Computed values

With DFT-r2SCAN, we obtain for Nb₄SiC₃ (space group P6₃/mmc, #194) a resistivity at 300 K of a square wire 8 nm wide in r2SCAN, with any correction for spin-orbit coupling of 44.4 μΩ cm, a Drude lifetime of the electrons at 300 K in r2SCAN, with any correction for spin-orbit coupling of 5.5 fs, a phonon-limited resistivity at 77 K by Ziman's formula in r2SCAN, with any correction for spin-orbit coupling of 5.64 μΩ cm, a plasma energy in r2SCAN, with any correction for spin-orbit coupling of 4.19 eV, a rise of the phonon-limited resistivity with temperature at 300 K in r2SCAN, with any correction for spin-orbit coupling of 0.415 % per K and a ratio of the highest to the lowest resistivity by direction in r2SCAN, with any correction for spin-orbit coupling of 1.69.

Calculations on ordered Mg₀.₈Zn₀.₂Se (space group Cmc2₁, #36) (temperature: 300) with Boltzmann equation in r²SCAN yield a mean width of the phonons, as a share of their frequency, at 300 K by the Boltzmann equation in r2SCAN of 0.78 % and a share of the lattice thermal conductivity that is tunnelling between modes at 300 K by the Boltzmann equation in r2SCAN of 2.22 %.